Calculated properties

formula  case  functional  remark  result
OH-terminated amorphous SiO2 (4.1 OH nm⁻²)  reaction O-H* + O-La(C5H5)2* → (O)2La(C5H5)* + CpH (later ligand exchange; following O-H* + LaCp3 → O-La(C5H5)2* + CpH; the grafted La is bonded to one O and two OH of the surface), 1.45 nm² cell  r²SCAN+rVV10  one patch of a glass that a learned potential made  H-C distance at the transition state (a bond that the reaction forms) 1.43 Å; La-O distance at the transition state (a bond that the reaction forms) 2.41 Å; O-H distance at the transition state (a bond that the reaction breaks) 1.21 Å; La-C distance at the transition state (a bond that the reaction breaks, shortest of 5) 3.24 Å; La-C distance at the transition state (a bond that the reaction breaks, longest of 5) 4.19 Å; lower bound on the transition state's imaginary frequency 953 cm-1
GaN(0001), with OH on three in four of the top Ga atoms and H2O on the rest  reaction O-H* + InMe3 → O-InMe2* + CH4 (first ligand exchange), 1.05 nm² cell  r²SCAN+rVV10  other bonds change too; the polar slab has an unscreened field  H-C distance at the transition state (a bond that the reaction forms) 1.48 Å; In-O distance at the transition state (a bond that the reaction forms) 3.14 Å; O-H distance at the transition state (a bond that the reaction breaks) 1.17 Å; In-C distance at the transition state (a bond that the reaction breaks) 2.34 Å; lower bound on the transition state's imaginary frequency 781 cm-1